First-principles data

Q: What does GGA-PBEsol give for ordered HgS0.4Se0.6 [R3m, No. 160]?
A: The bulk modulus is 54 GPa.